- Ba3Pt2Zn3 (Cmcm): r²SCAN colour parameter L* 78, color coordinate a* 1, CIE 1976 b* coordinate 14, chroma (C*ab) 14
- FrAuTl2 (Cmcm, no. 63): r²SCAN Re(ε) at 633 nm 3.5, ε2 at 633 nm 12
- TiNbZn6 (P4/mmm, no. 123): r²SCAN mean Ti Bader volume 11.2 Å^3, mean Nb Bader volume 15.6 Å^3, mean Zn Bader volume 15.2 Å^3
- PdPt2Ag (R-3m, no. 166): r²SCAN volume-normalized absorption cross section of a small nanosphere in water (400–700 nm) 16 μm²/μm³, volume-normalized absorption cross section of a small nanosphere in water (700–1350 nm) 3.0 μm²/μm³
- Sr2Zn2In (Cmmm, no. 65): r²SCAN colour parameter L* 76, color coordinate a* 9, CIE 1976 b* coordinate -1, chroma (C*ab) 9
- Cs2AsH (Cmcm): r²SCAN+rVV10 elastic stiffness constant C11 18.3 GPa, elastic stiffness constant C12 6.5 GPa, elastic stiffness constant C13 10.3 GPa, elastic stiffness constant C22 17.6 GPa, elastic stiffness constant C23 6.6 GPa, elastic stiffness constant C33 18.3 GPa
- Ni2(OH)3Cl (R-3m, no. 166): r²SCAN+U hole effective mass in the ab plane 2.4 m0, mh* (∥ c) 5.2 m0
- Y3Pt7Ag2 (R-3m): r²SCAN wavelength of the reflectance dip 650 nm, reflectance at the local minimum of the reflection spectrum 58 %
- La8NSe4S3 (R-3m): r²SCAN+rVV10 formation energy from the elements -2.24 eV per atom
- Ca6Ag2AuN (P21/c, no. 14): r²SCAN worst-axis resistivity scaling figure of merit ρ0 × λ 79.1 ×10⁻¹⁶ Ω m²
- Ba2AcIrO6 (C2/m, no. 12): r²SCAN shifted to the HSE06 gap n∞ 2.26, optical dielectric constant 5.13, refractive index at 589 nm 2.46, double refraction at long wavelengths 0.124, birefringence at 589 nm 0.256, absorption threshold for vertical transitions at α = 1 μm⁻¹ 1.53 eV
- SOBr2 (Pca21, no. 29): r²SCAN+rVV10 shifted to the HSE06 gap refractive index at 589 nm for light polarized along a 2.23, refractive index along the b axis at 589 nm 1.88, refractive index at 589 nm for light polarized along c 2.26